| Formula | Case | Method | Remark | Result |
|---|---|---|---|---|
| Si substituting for Al at the coincidence interface of IrAl(110) with O-terminated α-quartz SiO2(0001) | one solute atom per 1.27 nm², matched at 10:6 surface cells, rotated by 0°, SiO2 strained by 1.4% and -0.6% | PBEsol | not checked against measurements; an idealized interface, with no sites tried inside the SiO2; the partner has distorted | lowest segregation energy, referenced to a substitutional site in bulk IrAl (negative values favour segregation) -1.21 eV |
| bare α-quartz SiO$_2$(0001) closed by siloxane bridges | etch step (*O)2SiF2 + HF(g) + H2O(g) → (*O)SiF3 + *OH + H2O(g) (HF breaking the Si-O back bond, with H2O as the proton's relay; once the site has reacted with 2 HF), computational cell spanning 1.44 nm² in the surface plane | r2SCAN+rVV10 | - | dipole change Δμ per cell along the outward surface normal (TS minus starting surface) 0.00 e Å; Δμ per cell along the outward normal (final minus initial surface, any gaseous product removed) 0.10 e Å |
| reaction Ti(N(CH3)2)2Cl2* → Ti(N(CH3)2)2Cl* + Cl* on Al-terminated γ-TiAl(110) precovered with 7.3 Cl per nm² | 1.37 nm² of surface per periodic cell | optB88-vdW//rev-vdW-DF2 | the same calculation in rev-vdW-DF2 missed its lab check on clean surfaces' barriers; the surface itself rearranges; the layer rearranges into a lower form than its reference; the layer has a lower arrangement that the search missed; the saddle has no imaginary mode on a rigid slab; counts from the reactant's rearranged layer; the top may be too high, as its layer is in a higher form than the reactant's; the search may have missed a lower arrangement of the layer; may include a further rebuilding of the surface; the layer is metastable | energy barrier for the surface reaction from the adsorbed initial state 0.71 eV |
| HCHO* dissociation to CH$_2$* and O* on Ru(0001) with 1.9 preadsorbed methylcyclopentadienyl groups per nm² | 1.59 nm² of surface per periodic cell | r2SCAN+rVV10//rev-vdW-DF2 | not checked against measurements | ΔE$_r$ (each adsorbed species calculated separately) -1.08 eV |